{"compound": "diamond cubic elemental silicon", "system": "Fe_i-Ga_Si, charge +1, spin 2, about Cs symmetry, nucleus: Si with 4 Si at 2.35 to 2.42 Å and 1 Fe at 2.46 Å, 2.46 Å from the atom with the most spin, mean of 2 alike", "method": "DD-PBE0 on HSE06 geometries", "remark": "the isotropic part lacks core polarization", "²⁹Si isotropic hf coupling (Axx + Ayy + Azz)/3 [MHz]": 2.78, "anisotropic ²⁹Si hyperfine constant b (A∥ = a + 2b) [MHz]": 1.15}
{"compound": "3C-SiC", "space_group": "F-43m", "system": "O on C's site next to a vacancy of C, 3C polytype, charge +1, spin 1/2, about Cs symmetry, nucleus: Si with 4 C at 1.88 to 1.91 Å, 3.06 Å from the atom with the most spin, mean of 2 alike", "method": "PBEsol on HSE06 geometries", "remark": "the isotropic part lacks core polarization", "²⁹Si isotropic hf coupling (Axx + Ayy + Azz)/3 [MHz]": -6.89, "anisotropic ²⁹Si hyperfine constant b (A∥ = a + 2b) [MHz]": -1.40}